[HSE06 hybrid DFT] vacancy-ordered double perovskite Rb2PtBr6: calculated bandgap energy = 2.08 eV